Calculated properties

compound & space group & case & theory & remark & result \\
\hline
gas-phase formation of Ta(NH2)2F3 and HF from Ta(NH2)F4 and NH3 by protonolysis & - & - & CCSD(T)//ωB97X-D3(BJ) & the same calculation in ωB97M-V missed its lab check on transition metals' reaction enthalpies & Δ_rH(298 K) 68.4 kJ mol⁻¹ \\
surface formed by adsorbing HCl on bare Cu2O(111) at an areal density of 9.7 nm⁻² & - & 1.24 nm² supercell & r²SCAN+rVV10 & a rebuilt layer, which a real surface needn't reach & modification-induced vacuum level shift, measured against the potential deep inside the slab 0.43 eV \\
SiO2(101) (α-cristobalite, single SiOH: 4.9 nm⁻²) & - & N atom (in a molecule with no bond to the surface; bonded to C and W; one of 2 alike) of intact adsorbed W(NtBu)2(NMe2)2, at a coverage of 0.61/nm² & r²SCAN ΔSCF on r²SCAN+rVV10 geometries & not checked against measurements & core-level N 1s binding-energy shift (relative to N bonded to C and W in gaseous W(NtBu)2(NMe2)2) 0.62 eV; initial-state part of the N 1s shift (relative to N bonded to C and W in gaseous W(NtBu)2(NMe2)2) 1.14 eV; final-state (screening) part of the N 1s shift (relative to N bonded to C and W in gaseous W(NtBu)2(NMe2)2) -0.52 eV \\
o-hafnium oxide & Pca2_1, no. 29 & Mg-for-Hf substitution (Mg_Hf), total magnetic moment 1 μB for q = -1 and 0 μB for q = -2 & r2SCAN meta-GGA & one charge is never the lowest (negative U); such barriers missed their lab check, and real ones can be far lower & height of the crossing point above the initial-state minimum in the configuration coordinate diagram, electron capture at q = -1 2.17 eV \\
the gas-phase protolysis SiCl4 + PH3 → PH2SiCl3 + HCl & - & - & transition-state theory with Eckart tunneling on r²SCAN-D4//ωB97X-D3(BJ) & the same calculation in ωB97M-V missed its lab check on rates & log10 k_HPL at 100 °C (k in cm³/molecule/s) -34.5; log10 k_HPL at 200 °C (k in cm³/molecule/s) -29.9; log10 k_HPL at 300 °C (k in cm³/molecule/s) -26.9; log10 k_HPL at 400 °C (k in cm³/molecule/s) -24.7 \\
a C dangling bond (backed by three Si) near the interface of SiO2 on the polar faces of 4H-SiC (model 3) & - & 0.7 Å into the 4H-SiC from interface 2, the C face, (000-1), of 4H-SiC against SiO2, total charge 0, reaction: C-H → bare C + H in a nearby bond & HISS & one path at one site in one model; the bonds that change differ from those named; the same calculation in HSE06 missed its lab check & E_TS − E_IS 3.99 eV; reverse energy barrier 0.45 eV; reaction energy, ΔE 3.54 eV \\
CNH adsorbed on Al/Cu-terminated η2-CuAl(001) (axes b < c < a) & - & - & rev-vdW-DF2 & - & shortest C–Al bond length between adsorbate and surface 1.94 Å; shortest C–Cu bond length between adsorbate and surface 1.97 Å; shortest N–Al bond length between adsorbate and surface 2.00 Å; carbon–nitrogen bond length in the adsorbate 1.47 Å; nitrogen–hydrogen bond length in the adsorbate 1.03 Å \\
magnesium oxide & Fm-3m, no. 225 & Ga-for-Mg substitution next to a Ga-for-Mg substitution (Ga_Mg–Ga_Mg), charge 0, atom: O with 4 Mg at 1.96 to 2.23 Å and 2 Ga at 2.00 to 2.39 Å, 2.0 Å from the defect & r2SCAN meta-GGA & - & ground-state q_Bader(O) -1.55 e; shift in the QTAIM atomic charge of O from its value in the defect-free crystal 0.12 e \\